Simulation summary

We ran vdW-DF-cx on a Bi_Ge center (site 1 of 8) in ordered GeS0.125Se0.75Te0.125 (space group Pm) (1 in every 16 substituted) and found that its calculated widest gap near the Fermi level is 0.537 eV and its calculated gap between filled and empty levels is 0.000 eV.